Computed values

PET-MAD-S 1.6 (machine-learned potential) gives ordered Ga0.5Al0.5 (space group P-3m1) a V/N of 16.7 Å^3/atom.

MACE-MPA-0 (machine-learned potential) gives ordered Na0.75Li0.25I (space group P-43m) a V/N of 42.8 Å^3/atom.

PBE+U predicts that ordered Hf0.75Ti0.25O2 (space group Pm-3m) has a calculated minimum vertical band gap of 2.205 eV.

PET-OMat-S (machine-learned potential) predicts that Si2GeO6 (space group C222) (+2% uniaxial strain along [100]) has a total energy per atom referenced to zero strain of 2.238 meV atom⁻¹ and a uniaxial stress (tension positive) of 2.420 GPa.

HSE06@PBE gives ordered MoS1.5Te0.5 (space group P-3m1) a calculated energy band gap of 0.54 eV.

DFT-PBE predicts that TiNbO4 (space group Pmn2_1) (+1.2% biaxial strain in the (100) plane) has a DOS near EF (about ±0.4 eV) of 0.394 states/eV per atom.

DFT-PBE predicts that RhNi2Al3 (space group P-3m1) (remark: without LO-TO splitting) has a highest Γ-point phonon frequency of 338 1/cm.

DFT-HSE06 predicts that a sheet of ordered W0.5Mo0.5S2 (+1.5% uniaxial strain in its plane, at right angles to a shortest lattice vector, other dimensions held) has a calculated energy band gap of 2.05 eV.